Computed values

ωB97M-V//r2SCAN+rVV10 run on amorphous HfO2 with 6.7 OH per nm², inhibitor layer of FC6H4NH2 (bound by FC6H4NH2 + OH* → C6H5NF* + H2O), 1.19 nm² cell (remark: r2SCAN+rVV10 missed its lab check on layers' densities and losses; one patch of a glass that a learned potential made) finished: ΔE_rxn per added molecule, 0 → 0.8 nm⁻² = 0.19 eV
rev-vdW-DF2//r2SCAN+rVV10 run on clean TiN(100) surface, reaction Ru(EtCp)(NC4H4) → C11H12NRu* + H* (by C-H scission, on the surface's metal atoms; Ru(EtCp)(NC4H4) = (ethylcyclopentadienyl)(pyrrolyl)ruthenium) at a full inhibitor layer of butanethiol (bound by BuSH → C4H9S* + ½ H2; 5.6 per nm²), simulation cell cross-section 1.78 nm² (remark: not checked against measurements; a structure isn't fully relaxed; from a constrained structure, not a true saddle; the inhibitors move aside, over an unknown barrier; the reference layer relaxed to a lower form) finished: ΔE_TS (vs. separated reactants) = 6.08 eV, TS energy on the inhibited surface relative to that on the uninhibited surface, each at its best site = 6.36 eV
transition-state theory on r2SCAN+rVV10 run on a-SiO2 slab with 4.1 surface OH per nm², reaction Mo(CO)6 → Mo(CO)5* + CO at a full inhibitor layer of octylphosphonic acid (bound by OctPO3H2 + OH* → PC8H18O3* + H2O; 4.1 per nm²), surface cell area 1.45 nm², p = 10 Pa (remark: not checked against measurements; from a constrained structure, not a true saddle; one patch of a glass that a learned potential made; the final products' energy is unknown; the slab has a lower form; with estimated vibrations) finished: log10 of the net turnover frequency in s⁻¹ at 150 °C, neglecting competing reactions = -66.8, log10 of the net turnover frequency in s⁻¹ at 250 °C, neglecting competing reactions = -54.1, log10 of the net turnover frequency in s⁻¹ at 350 °C, neglecting competing reactions = -45.5
r2SCAN+rVV10 run on bare NiAl(110), reaction Ru(tmm)(CO)3 → Ru(tmm)(CO)2* + CO* (Ru(tmm)(CO)3 = tricarbonyl(trimethylenemethane)ruthenium), 0.92 nm² cell finished: Ru–C separation at the saddle point for the bond that breaks = 2.51 Å, lower bound for the imaginary normal-mode frequency of the first-order saddle point = 105 cm^-1
r2SCAN+rVV10 run on pristine Mo(110), reaction [C4H9S]* + Si(NCO)4 → NCO* + [C4H9S]Si(NCO)3 at a full inhibitor layer of butanethiol (bound by BuSH → C4H9S* + ½ H2; 5.9 per nm²), less one molecule per cell,, simulation cell cross-section 1.54 nm² (remark: not checked against measurements; from a constrained structure, not a true saddle; the top may be a constrained point on the way into the layer) finished: ΔE_TS (vs. separated reactants) = 0.86 eV
transition-state theory on optB88-vdW//r2SCAN+rVV10 run on native cobalt oxide, modelled as wurtzite CoO(0001) with 5.7 bridging OH/nm², reaction Ru(tmm)(CO)3 → Ru(tmm)(CO)2* + CO (Ru(tmm)(CO)3 = tricarbonyl(trimethylenemethane)ruthenium) at a full inhibitor layer of butanethiol (bound by BuSH + OH* → C4H9S* + H2O; 5.7 per nm²), surface cell area 1.40 nm², p = 10 Pa (remark: not checked against measurements; a structure isn't fully relaxed; from a constrained structure, not a true saddle; this method nearly closes the oxide's gap; with estimated vibrations) finished: base-10 logarithm of the unimolecular rate constant from the adsorbed state in s⁻¹ at 250 °C = -60.6
transition-state theory on r2SCAN+rVV10 run on pristine Cu(111), reaction Ru(EtCp)2 → C14H17Ru* + H* (by C-H scission; Ru(EtCp)2 = bis(ethylcyclopentadienyl)ruthenium) at a full inhibitor layer of 1-hexene (bound by BuCHCH2 → C6H11* + ½ H2; 2.7 per nm²), surface cell area 1.48 nm², p = 10 Pa (remark: not checked against measurements; an unconfirmed saddle; with estimated vibrations) finished: Arrhenius activation energy for reaction from the adsorbed state (250 °C) = 1.39 eV, log10 of the frequency factor for reaction of the adsorbed molecule in s⁻¹ at 250 °C = 13.9, base-10 logarithm of the unimolecular rate constant from the adsorbed state in s⁻¹ at 250 °C = 0.5, common logarithm of the rate coefficient for the reverse process (per second) at 250 °C = 6.1, log10 of the reaction probability at 250 °C = -10.2
r2SCAN+rVV10 run on disordered RuO2 layer on Ru(0001), with 3.8 OH per nm² (a model of ruthenium's native oxide), H2O adsorbed on a full inhibitor layer of butanethiol (bound by BuSH + OH* → C4H9S* + H2O; 3.8 per nm²), 1.57 nm² cell (remark: its electronic state is in doubt; one patch of a glass that a learned potential made) finished: d(O_ads–Ru_surf), shortest = 2.12 Å, d(H_ads–O_surf), shortest = 1.56 Å, max. Δd/d_0 of the molecule's O-H bonds on adsorption = 6 %, Bader charge of the adsorbate = 0.07 e
transition-state theory on r2SCAN+rVV10 run on pristine Rh(111), RuO4 adsorbed, simulation cell cross-section 0.99 nm² (remark: a bond of the adsorbed molecule is much longer than in the gas; r2SCAN+rVV10's magnetism here may be an artefact) finished: Arrhenius activation energy of molecular desorption at 250 °C = 3.45 eV, base-10 logarithm of the Arrhenius A factor for non-dissociative desorption in s⁻¹ at 250 °C = 17.1, log10[k_des,mol (s⁻¹)] at 150 °C = -24.1, log10[k_des,mol (s⁻¹)] at 250 °C = -16.2, log10[k_des,mol (s⁻¹)] at 350 °C = -10.9, log10[k_des,mol (s⁻¹)] at 450 °C = -7.0
rev-vdW-DF2//r2SCAN+rVV10 run on Ru(0001), with a full layer of H in fcc hollows, reaction Ru(dmbd)(CO)3 → Ru(dmbd)(CO)2* + CO* (Ru(dmbd)(CO)3 = tricarbonyl(2,3-dimethylbutadiene)ruthenium), 1.01 nm² cell (remark: r2SCAN+rVV10 missed its lab check on barriers; the saddle may be that of another motion) finished: barrier height measured from the adsorbed state = 1.02 eV, ΔE_TS (vs. separated reactants) = 0.46 eV
transition-state theory on HSE06-D3(BJ)//r2SCAN+rVV10 run on a-Al2O3 slab with 7.2 surface OH per nm², reaction O-H* + ZnEt2 → O-ZnEt* + C2H6 (ZnEt2 = diethylzinc) at a full inhibitor layer of aniline (bound by aniline + OH* → C6H6N* + H2O; 4.5 per nm²), less one molecule per cell,, surface cell area 1.11 nm², p = 10 Pa (remark: not checked against measurements; crowded by its periodic images; one patch of a glass that a learned potential made; the slab has a lower form; with estimated vibrations) finished: Arrhenius activation energy for reaction from the adsorbed state (250 °C) = 0.81 eV, base-10 logarithm of the unimolecular rate constant from the adsorbed state in s⁻¹ at 250 °C = 3.1
optB88-vdW//r2SCAN+rVV10 run on β-Si3N4(0001) with 6.0 OH and 6.0 NH per nm², carrying the product of O-H* + Mo(PhEt)2 → O-Mo(PhEt)(PhEt·H)*, reaction Mo(PhEt)(PhEt·H)* + H2 → Mo(PhEt·H)(H2)* + PhEt (with the co-reactant's H-H bond parted), simulation cell cross-section 1.50 nm² (remark: not checked against measurements; a lower path may exist; from a constrained structure, not a true saddle; the products lie above the transition state; the reference surface relaxed to a lower form; the slab has a lower form; the surface rearranged as it relaxed) finished: barrier height measured from the adsorbed state = 1.20 eV, ΔE_TS (vs. separated reactants) = 1.10 eV
transition-state theory on optB88-vdW//r2SCAN+rVV10 run on bare W(110), reaction Hf(NO3)4 → HfN4O12* (with its ring open) at a full inhibitor layer of aniline (bound by aniline → C6H6N* + ½ H2; 2.7 per nm²), 1.48 nm² cell, gas at 10 Pa (remark: not checked against measurements; from a constrained structure, not a true saddle; the adsorbed precursor is ionized, so this holds only at about one per cell; the inhibitors move aside, over an unknown barrier; with estimated vibrations) finished: log10 of the net turnover frequency in s⁻¹ at 150 °C, neglecting competing reactions = 4.1, log10 of the net turnover frequency in s⁻¹ at 250 °C, neglecting competing reactions = 4.0, log10 of the net turnover frequency in s⁻¹ at 350 °C, neglecting competing reactions = 4.0
ωB97M-V//r2SCAN+rVV10 run on Si0.5Ge0.5(100) whose mixed Si-Ge dimers bear OH on Si and H on Ge, on alternating sides of the row, inhibitor layer of aniline (bound by aniline → C6H6N* + H*, opening a bond of the surface), simulation cell cross-section 1.22 nm² (remark: r2SCAN+rVV10 missed its lab check on layers' densities and losses; this layer may not form) finished: ΔE_rxn per added molecule, 0 → 0.8 nm⁻² = -1.08 eV
transition-state theory on r2SCAN+rVV10 run on W-terminated WC(0001), bare, reaction Hf(NMe2)4 → C8H23HfN4* + H* (by C-H scission; Hf(NMe2)4 = tetrakis(dimethylamido)hafnium) at a full inhibitor layer of aniline (bound by aniline → C6H6N* + ½ H2; 3.4 per nm²), less one molecule per cell,, surface cell area 0.88 nm², p = 10 Pa (remark: not checked against measurements; crowded by its periodic images; the layer has a lower form; with estimated vibrations) finished: Arrhenius activation energy for reaction from the adsorbed state (250 °C) = 0.25 eV, log10 of the frequency factor for reaction of the adsorbed molecule in s⁻¹ at 250 °C = 8.3, base-10 logarithm of the unimolecular rate constant from the adsorbed state in s⁻¹ at 250 °C = 5.9
transition-state theory on HSE06-D3(BJ)//r2SCAN+rVV10 run on a-InGaZnO4 slab with 6.9 surface OH per nm², reaction O-H* + MoF6 → O-MoF5* + HF (with that O pulled off the surface in the product's settled form), surface cell area 1.16 nm², p = 10 Pa (remark: r2SCAN+rVV10 missed its lab check on sticking probabilities; a lower, reacted state exists; one patch of a glass that a learned potential made; other bonds change too; the slab has a lower form; with estimated vibrations) finished: common logarithm of the rate coefficient for the reverse process (per second) at 250 °C = 7.5, log10 of the reaction probability at 250 °C = 0.0